First-principles data

* ordered BCl<sub>1.5</sub>I<sub>1.5</sub> (No. 6), pressure: 4.5 GPa: HSE06+D3 (remark: without LO-TO splitting) highest phonon wavenumber at q = 0 (without LO–TO splitting) 945 cm^-1
* WAlO<sub>4</sub> (No. 65): PBEsol (remark: without LO-TO splitting) highest phonon wavenumber at q = 0 (without LO–TO splitting) 869 cm^-1